{"formula": "ordered Ga0.5Al0.5Sb", "sg": "P-4m2, tetragonal", "case": "interstitial W atom (W_i), alloy with ordered site occupancies", "xc": "HSE06 hybrid DFT", "dNN(W–Ga) at q = +2 [Å]": 2.67, "dNN(W–Ga) at q = +1 [Å]": 2.65}